{"formula": "triclinic Ca4Sn6AlZn", "sg": "No. 1", "xc": "r²SCAN", "bulk modulus B_0 [GPa]": 46}